Calculated properties

When the reaction W(CH3)6(g) + 3 H2(g) → W(s) + 6 CH4(g) is calculated with CCSD(T) with measured sublimation enthalpies, the heat of reaction at 298 K (ΔH) is -7.39 eV.